(001)-oriented polar orthorhombic ZrO2 (space group Pca2_1) between short-circuited carbon-terminated TiC(111) electrodes, 8 cation planes thick, rock-salt TiC strained to fit the film, single domain, polarization counted from cubic fluorite, polarity named as it started, at the interface that the polarization points away from; r²SCAN+rVV10 (remark: not checked against measurements; the film didn't stay uniform, so its phase and any polarization are only the starting ones; an electrode reconstructed; an interface reacted; the film reconstructed here); areal number density of film O to electrode C contacts: 2.5 per nm²; length of the shortest contact between oxygen in the film and carbon in the electrode: 1.35 Å; average O(film)–C(electrode) bond length: 1.36 Å; areal number density of film O to electrode Ti contacts: 16.3 per nm²; length of the shortest contact between oxygen in the film and titanium in the electrode: 1.94 Å; average O(film)–Ti(electrode) bond length: 2.07 Å